amorphous SiO2 with 4.1 OH per nm², etch step (*O)2SiF2 + CHF3(g) → (*O)SiF3 + *OCHF2 (CHF3 breaking the Si-O back bond; once the site has reacted with 1 HF), at the Si that starts bonded to F at 1.57, F at 1.58, O at 1.60 and O at 1.61 Å, whose 1.61 Å bond breaks, 1.45 nm² cell
functional: HSE06-D3(BJ)//r2SCAN+rVV10
remark: one patch of a glass that a learned potential made; one site of one small amorphous model; the surface is metastable, as it has a lower form
computed gap of the thin slab with its surface states (before the step): 7.42 eV
highest occupied level of the slab (before the step, relative to vacuum): -8.96 eV
lowest unoccupied level of the slab (before the step, relative to vacuum): -1.54 eV
computed gap of the thin slab with its surface states (with the products adsorbed): 7.48 eV